First-principles data

* Ti2CaBaO6 [P4/mmm, #123], (001) biaxial strain, ε = +4.5%: GGA-PBEsol strain normal to the (001) plane -2.380 %